DFT results

optB88-vdW//rev-vdW-DF2 run on MoO2Cl2* dissociation to MoO2Cl* + Cl* on Al/Mo(321) with 5.4 Al atoms/nm², periodic surface cell of 1.11 square nanometres (remark: the same calculation in rev-vdW-DF2 missed its lab check on clean surfaces' barriers) finished: E_a,app (from the gas-phase reactant) = -4.82 eV
rev-vdW-DF2 run on the reaction NH3* → NH2* + H* on Ir(211) precovered with 1.6 (EtCp) per nm², 1.82 nm² cell (remark: this method missed its lab check on clean surfaces' barriers; any barrier to entering the layer is left out) finished: E_a,app (from the gas-phase reactant) = -0.24 eV